First-principles data

the reaction HCOOH* → HCOO* + H* on Ru(0001) precovered with 1.3 PhEt per nm², 1.59 nm² cell, PhEt: ethylbenzene
functional: rev-vdW-DF2
remark: this method missed its lab check on clean surfaces' barriers; the clean surface's cell may differ in width
TS energy shift, covered minus clean surface, gas-referenced: 0.00 eV

gas-phase dissociation AlMe2(O2CH)⁻ → AlMe2 + O2CH⁻
functional: ωB97M-V//ωB97X-D3(BJ)
remark: not checked against measurements; the ion is at best metastable
dissociation energy at 0 K: 2.46 eV